First-principles data

With PET-OMAD-S (machine-learned potential), we obtain for Ca3Zn3S5Se (P3m1, no. 156) a ΔHf of -1.3 eV/atom. Calculations on Li2TlAlSe4 (I-4, no. 82) (-2% biaxial strain in the (001) plane) with DD-PBE0 yield a calculated minimum direct band gap of 2.488 eV.